{"formula": "β-ZrF4(-111) surface", "case": "reaction Zr* + F* + Si(CH3)3(OCH3)(g) → Zr(OCH3)* + SiF(CH3)3(g) at a top Zr atom (originally bonded to 6 F), 1.80 nm² cell", "xc": "rev-vdW-DF2//r²SCAN+rVV10", "remark": "not checked against measurements", "ligand uptake energy (negative = exothermic) [eV]": -0.44}
{"formula": "α-AlF3(01-12) at its fivefold site", "case": "reaction Al(CH3)2* + F* + Al(CH3)3(g) → Al(CH3)3* + AlF(CH3)2(g) at a top Al atom (originally bonded to 5 F), 1.92 nm² cell", "xc": "RPBE//r²SCAN+rVV10", "remark": "not checked against measurements; a state may be metastable; includes a rearrangement of the surface", "ligand uptake energy (negative = exothermic) [eV]": 0.51}
{"formula": "adsorbate-free α-Al2O3(0001)", "case": "reaction Al(CH3COO)* + CH3COOH(g) → Al(CH3COO)2* + H* (on O) at a top Al atom (originally bonded to 3 O), 1.37 nm² cell", "xc": "ωB97M-V//r²SCAN+rVV10", "remark": "not checked against measurements", "ligand uptake energy (negative = exothermic) [eV]": -3.72}
{"formula": "amorphous HfO2 with 6.7 F per nm²", "case": "reaction Hf(C2H5)3* + F* + C2H6(g) → Hf(C2H5)4* + HF(g) at a top Hf atom (originally bonded to 5 F and 1 O), 1.19 nm² cell", "xc": "ωB97M-V//r²SCAN+rVV10", "remark": "not checked against measurements; a state may be metastable; one patch of a glass that a learned potential made; the surface is metastable, as it has a lower form", "ligand uptake energy (negative = exothermic) [eV]": 3.35}
{"formula": "amorphous HfF4 model", "case": "reaction Hf(acac)3* + F* + Hacac(g) → Hf(acac)4* + HF(g) at a top Hf atom (originally bonded to 6 F), 1.39 nm² cell", "xc": "rev-vdW-DF2//r²SCAN+rVV10", "remark": "not checked against measurements; a state may be metastable; crowded by its periodic images; includes a rearrangement of the surface; one site of one small amorphous model", "ligand uptake energy (negative = exothermic) [eV]": 0.64}
{"formula": "fluorinated β-Ga2O3(010), with 11.6 F per nm²", "case": "reaction Ga* + N2H4(g) → Ga(N2H4)* at a top Ga atom (originally bonded to 3 F and 2 O), 1.37 nm² cell", "xc": "HSE06-D3(BJ)//r²SCAN+rVV10", "remark": "not checked against measurements; the surface is metastable, as it has a lower form", "ligand uptake energy (negative = exothermic) [eV]": -2.19}
{"formula": "(100) HfF4 with one additional HfF4 unit", "case": "reaction Hf(acac)3* + F* + Hacac(g) → Hf(acac)4* + HF(g) at the added Hf atom (originally bonded to 6 F), 1.52 nm² cell", "xc": "HSE06-D3(BJ)//r²SCAN+rVV10", "remark": "not checked against measurements; a state may be metastable; crowded by its periodic images", "ligand uptake energy (negative = exothermic) [eV]": 0.78}